First-principles data

compound  space group  case  theory  result
ZnMo2Re2S8  Imm2, no. 44  -  DFT-r2SCAN  calculated density 6.48 g/cm3; formation energy with respect to competing phases 4 meV per atom; atomisation energy per atom 4.80 eV per atom
Ta5NiGaP  Fmmm  no spin  DFT-r2SCAN  calculated density 14.11 g/cm3; atomisation energy per atom 6.80 eV per atom; total DOS at the Fermi energy 0.43 per eV per atom